DFT results

[PBEsol] HgBe₃S₂Se₂ [Pmm2]: calculated lowest direct bandgap = 1.495 eV
[TASK] Rb₂MgSiTe₄ [I4̄2m]: calculated lowest direct bandgap = 2.685 eV